{"formula": "Cs2Tl2Br3Cl3", "sg": "Fmm2", "case": "+1.6% uniaxial strain along [010]", "xc": "MACE-MPA-0 (machine-learned potential)", "elastic strain energy [meV per atom]": 0.676, "uniaxial stress (tension positive) [GPa]": 0.336}
{"formula": "NbTaAg₂O₆", "sg": "R3̄", "xc": "SevenNet-l3i5 (machine-learned potential)", "remark": "without LO-TO splitting", "highest phonon wavenumber at q = 0 (without LO–TO splitting) [cm-1]": 867}
{"formula": "FeW₃", "sg": "R3̄m", "xc": "r2SCAN", "DOS near E_F (about ±0.2 eV) [states/eV per atom]": 0.573, "⟨v_F⟩ [10⁵ m/s]": 5.439, "spin polarization near E_F [%]": 32.76, "maximum local spin moment [Bohr magnetons]": 2.632}
{"formula": "In₃P₂Sb", "sg": "C222₁", "xc": "PBEsol0", "remark": "doubtful: it includes the strain energy of another functional's geometry", "E − E(I4̄m2 ordering) [meV per atom]": -11.82}